[HSE06] LiSiN [Cmcm]: theoretical band gap Eg = 0.00 eV
[r²SCAN] Cs₂HgF₂ [P4/nmm]: density = 5.86 g/cm3, energy relative to competing phases = 45 meV/atom, atomization energy per atom = 2.96 eV per atom
[r²SCAN] orthorhombic dicobalt silicide: shear modulus = 118 GPa, Young's modulus = 303 GPa [measured: Young's modulus 150 GPa]
[G0W0 with the Bethe-Salpeter equation (from r²SCAN)] Sr₁₂(O₂)₁₃ [P-1]: theoretical Eg^opt (G0W0+BSE) = 0.65 eV, lowest direct exciton energy (G0W0+BSE) = 0.65 eV, binding energy Eb of the lowest singlet exciton (G₀W₀ bands) = 2.67 eV
[PBEsol] ordered MoTe₁.₅Se₀.₅ [R3m], compare: mixture: volume calculated with the PBEsol functional = 23.86 Å³ per atom, energy of formation ΔEf (GGA-PBEsol) = -0.384 eV per atom
[PBE] Nb₃Ni₃Si₂B [P-62m]: heat of formation = -0.53 eV per atom
[r²SCAN] Sc₂Rh₃Ge₅ [Cmc2₁]: density = 7.70 g/cm3, energy relative to competing phases = 43 meV/atom, atomization energy per atom = 5.10 eV per atom, density of states at the Fermi level = 0.35 per eV per atom
[r²SCAN] CoRh₂Ir₂ [I4/mmm] (remark: the magnetic order is undecided): magnetic moment per atom = 0.42 μB per atom
[r²SCAN] Rb₄ZnFe₂GeS₈ [P2]: cell volume per atom = 27.9 Å³ per atom
[r²SCAN+U] NiMnO(AsO4) [C2/c]: density = 4.82 g/cm3
[r²SCAN] Cs₂LiGaF₆ [P-3m1]: heat of formation = -3.08 eV per atom
[r²SCAN] CaCo₃Si₂ [Imma]: magnetic moment per atom = 0.00 μB per atom
[GW (G0W0@r²SCAN)] vaterite lutetium orthoborate [C2/c], start: r²SCAN: theoretical band gap Eg = 8.24 eV
[r²SCAN] P2SeS2 [Cm]: magnetic moment per atom = 0.00 μB per atom
[HSE06+D3] Tl₇O₂F₃ [R3m]: magnetic moment per atom = 0.00 μB per atom
[PBE] LiCuMnS₂ [P2₁/m]: magnetic moment per atom = 0.00 μB per atom
[r²SCAN+D4] (C6O2Cl4)(Cl2) [C2/c]: heat of formation = -0.22 eV per atom
[HSE06] Ca₅SiAs₂ [Ama2]: theoretical band gap Eg = 0.00 eV
[r²SCAN+U] TiVO₄ [Cmmm]: largest atom-resolved magnetic moment = 0.83 Bohr magnetons, volume magnetization μ0M = 0.00 T, energetic preference for ferromagnetism over the lowest-lying alternative ordering = -1 meV per magnetic atom
[r²SCAN] Rb₂CrH₄ [P4/mmm]: theoretical min. direct gap = 1.75 eV
[r²SCANh] KAl₃P₂S₂ [P-4m2]: theoretical band gap Eg = 2.92 eV
[r²SCAN] NaMgN [P4/nmm]: cell volume per atom = 13.5 Å³ per atom
[r²SCAN] EuAu₂ [Imma]: cell volume per atom = 23.5 Å³ per atom
[PBE] K₂AgSb [Cmcm]: heat of formation = -0.42 eV per atom